Calculated properties

## TiSiO$_4$ [Cmmm]
rigid-ion Morse (force field) results
lowest zone-center optical phonon frequency (negative if imaginary): 38.72 1/cm

## Hf$_3$ZrBi$_2$P$_2$ [P3m1]
DFT (r2SCAN) results
lowest zone-center optical phonon frequency (negative if imaginary): 68.78 1/cm

## ZrNiAuAl [P$\bar{6}$m2]
DFT-PBEsol results
lowest zone-center optical phonon frequency (negative if imaginary): 81.99 1/cm
basal-plane resistivity due to electron-phonon scattering at room temperature: 29.46 μΩ cm
c-axis electron-phonon resistivity at room temperature: 88.63 μΩ cm
electron-phonon mass enhancement parameter λ: 0.297
electron mean free path λ (300 K): 6.040 nm

## VNi6Bi [P4/mmm], -1% biaxial strain in the (001) plane
SevenNet-0 (machine-learned potential) results
lowest zone-center optical phonon frequency (negative if imaginary): 65.03 1/cm

## Cd$_2$STe [P3m1]
PET-OMAD-S (machine-learned potential) results
lowest zone-center optical phonon frequency (negative if imaginary): 27.52 1/cm

## MgHg$_3$RhNi [C2/m]
DFT (r2SCAN) results
lowest zone-center optical phonon frequency (negative if imaginary): 30.16 1/cm

## CaMg$_2$H$_6$ [P4/mmm], using the SrMg$_2$H$_6$ cell parameters
DFT-PBEsol results
lowest zone-center optical phonon frequency (negative if imaginary): 117.6 1/cm

## TaTe$_4$ [P4/mcc], +1.6% strain along [001], no Poisson relaxation
PET-OMAD-S (machine-learned potential) results
lowest zone-center optical phonon frequency (negative if imaginary): 66.19 1/cm